Computed values

Q: What does PET-MAD-S 1.6 (machine-learned potential) give for VRh7 (Fm-3m)?
A: The bulk modulus K is 259 GPa.

Task: estimate the rVV10 result for BrCoI3Zn (P1, #1).
Answer: bulk modulus K 11 GPa

Q: What does DFT-PBEsol give for B4Co4Fe2NiPt (Amm2, #38)?
A: The bulk modulus K is 269 GPa.

Task: estimate the DFT-PBEsol result for ScTiCu4GaAl (P4/mmm).
Answer: bulk modulus K 134 GPa

Task: estimate the PET-OMat-S (machine-learned potential) result for Cd3S2Se4Zn3 (P3m1, #156).
Answer: bulk modulus K 51 GPa

Q: What does DFT-HSE06 give for Heusler HfInPd2?
A: The bulk modulus K is 155 GPa.

Task: estimate the rVV10 result for MoSSe3Ti (P3m1, #156).
Answer: bulk modulus K 46 GPa

Q: What does DFT-PBEsol give for Bi2O6PbZr (R3, #146)?
A: The bulk modulus K is 82 GPa.

Task: estimate the DFT-PBEsol result for Al2GeSe (I-42d, #122).
Answer: bulk modulus K 60 GPa

Q: What does MACE-MPA-0 (machine-learned potential) give for CoIrNbRu (Pmmm, #47)?
A: The bulk modulus K is 280 GPa.

Task: estimate the rVV10 result for HfZrS2Te2 (Cm).
Answer: bulk modulus K 31 GPa

Q: What does PET-OMAD-S (machine-learned potential) give for InLa2Si2 (Immm, #71)?
A: The bulk modulus K is 69 GPa.

Task: estimate the DFT-PBEsol result for ordered Mg0.75Cd0.25Se0.5Te0.5 (R3m, #160).
Answer: bulk modulus K 42 GPa

Task: estimate the DFT-PBEsol result for AuRbSeTe2 (C2/c, #15).
Answer: bulk modulus K 17 GPa

Q: What does DFT-PBEsol give for Ba2AlTaO6 (barium aluminum tantalate) (Fm-3m, #225)?
A: The bulk modulus K is 176 GPa.

Q: What does DFT-PBEsol give for AsAuO2Ti4 (P-6m2, #187)?
A: The bulk modulus K is 182 GPa.